DFT results

Compound & Theory & Remark & Result \\
\hline
P-3m1 Ti2O(0001) on Pm-3n Nb3Pt(110) & r²SCAN+rVV10 & - & work of separation 4.89 J/m²; shortest distance across 2.49 Å; contact potential -0.14 eV \\
Ba$_{3}$As$_{14}$(010) covered by LaOF(100) & r²SCAN+rVV10 & - & work of separation 0.57 J/m²; shortest distance across 2.45 Å; interface dipole -1.91 eV \\
tetragonal HfO$_{2}$(001) covered by WB(001) & r²SCAN+rVV10 & this method failed a lab check: work of separation & work of separation 2.10 J/m² \\
BaTe(100) covered by MnF$_{2}$(100) & r²SCAN+rVV10 & - & work of separation 0.81 J/m²; shortest distance across 2.51 Å; interface dipole 1.42 eV \\
KErS$_{2}$(10-14) covered by As$_{2}$Se$_{3}$(010) & r²SCAN+rVV10 & - & work of separation 0.39 J/m²; shortest distance across 3.16 Å; interface dipole 0.42 eV \\
InGaN$_{2}$(100) [wurtzite (11-20)] covered by RhTe(10-10) & r²SCAN+rVV10 & this method failed a lab check: work of separation & work of separation 0.59 J/m² \\
Cs$_{2}$Se$_{3}$(010) covered by MgS(100) & r²SCAN+rVV10 & - & work of separation 0.35 J/m²; shortest distance across 2.85 Å; interface dipole 1.93 eV \\
InSe(0001) [P6$_{3}$/mmc] covered by ScSb(100) & r²SCAN+rVV10 & this method failed a lab check: work of separation & work of separation 0.27 J/m² \\
PbBi$_{2}$S$_{4}$(001) covered by SnF$_{4}$(001) & r²SCAN+rVV10 & - & work of separation 0.23 J/m²; shortest distance across 2.89 Å; interface dipole 1.11 eV \\
CdSiAs$_{2}$(101) covered by tetragonal GeO$_{2}$(110) & r²SCAN+rVV10 & - & work of separation 0.69 J/m²; shortest distance across 2.29 Å; interface dipole 0.99 eV \\
Tc(10-11) covered by YbHg(100) & r²SCAN+rVV10 & - & work of separation 2.93 J/m²; shortest distance across 2.84 Å; contact potential -1.64 eV \\
HfMo$_{2}$(110) covered by Ag$_{2}$F(01-11) & r²SCAN+rVV10 & - & work of separation 3.62 J/m²; shortest distance across 2.08 Å; contact potential 0.74 eV \\
TlInSe$_{2}$(110) covered by PtSi(011) & r²SCAN+rVV10 & this method failed a lab check: work of separation & work of separation 0.64 J/m² \\
Pm-3m FeNi3(100) on Fm-3m NbN(100) & r²SCAN+rVV10 & - & work of separation 2.90 J/m²; shortest distance across 2.08 Å; contact potential 1.89 eV \\
Sc$_{2}$Se$_{3}$(001) covered by Cu$_{2}$SnS$_{3}$(010) & r²SCAN+rVV10 & - & work of separation 1.17 J/m²; shortest distance across 2.58 Å; interface dipole 0.50 eV \\
Pmc21 AlGaN2(010) [wurtzite (10-10)] on P-421m BaS3(001) & r²SCAN+rVV10 & - & work of separation 0.79 J/m²; shortest distance across 1.81 Å; interface dipole -0.36 eV \\
Co(0001)/ZrSiO$_{4}$(100) (zircon type) stack & r²SCAN+rVV10 & this method failed a lab check: a work of adhesion's change between two substrates & work of separation 1.03 J/m²; work of adhesion (at most twice the metal's surface energy) 1.03 J/m²; contact angle 127 degrees \\
Ag(111)/Ta$_{2}$C(0001) (anti-CdI2 type) stack & r²SCAN+rVV10 & - & work of separation 3.24 J/m²; work of adhesion (at most twice the metal's surface energy) 2.48 J/m²; contact angle 0 degrees; spacing 2.41 Å \\
hexagonal CdS(10-10) covered by AuSn$_{4}$(010) & r²SCAN+rVV10 & this method failed a lab check: work of separation & work of separation 0.61 J/m² \\
Pnma SrRuO3(010) on Fdd2 Y3Ge5(011) & r²SCAN+rVV10 & - & work of separation 4.25 J/m²; shortest distance across 2.13 Å; contact potential 1.92 eV \\
trigonal La$_{2}$O$_{3}$(0001) covered by NdNbO$_{4}$(22-1) & r²SCAN+rVV10 & - & work of separation 1.77 J/m²; shortest distance across 2.17 Å; interface dipole 0.91 eV \\
Sn(101) covered by HfRu(110) & r²SCAN+rVV10 & - & work of separation 2.74 J/m²; shortest distance across 2.80 Å; contact potential 0.39 eV \\
SnO$_{2}$(100) covered by MgAl$_{2}$O$_{4}$(110) & r²SCAN+rVV10 & - & work of separation 1.93 J/m²; shortest distance across 1.83 Å; interface dipole -0.42 eV \\
MgGeAs$_{2}$(101) covered by Si$_{2}$N$_{2}$O(110) & r²SCAN+rVV10 & - & work of separation 1.48 J/m²; shortest distance across 1.96 Å; interface dipole 0.51 eV \\